- hexagonal Sb2Te (P-3m1), +1.5% uniaxial strain along [11-20]: r2SCAN+D3(BJ) density of states within about 0.2 eV of the Fermi level 0.067 states/eV per atom, energy relative to the unstrained cell 1.115 meV/atom, uniaxial stress, positive in tension 0.770 GPa
- orthorhombic Ru3Ga2B2 (Cmmm), +1.2% strain applied along the [001] axis: optPBE-vdW density of states within about 0.2 eV of the Fermi level 0.504 states/eV per atom
- orthorhombic PdCu4Mg3Zn (Fmm2): optB86b-vdW density of states within about 0.2 eV of the Fermi level 0.312 states/eV per atom
- monoclinic V2Au (C2/m), under biaxial strain of +1% in the (100) plane: r2SCAN+SOC density of states within about 0.2 eV of the Fermi level 0.936 states/eV per atom
- Ge4SiC (P3m1), at 15 GPa: GFN1-xTB (tight binding) density of states within about 0.2 eV of the Fermi level 0.163 states/eV per atom
- AuSe2Br6 (P-1), at 3 GPa: rev-vdW-DF2 density of states within about 0.2 eV of the Fermi level 0.318 states/eV per atom
- TiLiAu (I4mm): mTASK (remark: not the ground state) density of states within about 0.2 eV of the Fermi level 0.493 states/eV per atom, mean Fermi velocity 3.816 10⁵ m/s, spin polarisation near the Fermi level 31.38 %, largest spin moment on one atom 1.042 μB
- Ti2InN (P63/mmc), +1.5% biaxial strain in the (0001) plane: TPSS density of states within about 0.2 eV of the Fermi level 0.628 states/eV per atom